SrO(100)/BeO(101̄0) / r2SCAN+rVV10 / interfacial work of separation 0.77 J m⁻² / smallest cross-interface atomic separation 1.63 Å / dipole-induced potential shift at the interface -2.06 eV